Computed values

Crystal & Space group & Case & expt. & Functional & Magnetic moment [μB per atom] \\
\hline
B20 MnSi & P213 & (001)-oriented surface, 6.8 Å film & - & RPBE & 0.91 \\
iron silicide Fe2Si & I4/mmm & - & - & LDA & 0.74 \\
beta-H2NiO2 & - & nanosheet, 2 layers & - & r2SCAN+rVV10 & 0.40 \\
bcc Fe & - & - & saturation moment per atom = 2.219 μB (bcc) & LDA & 2.12 \\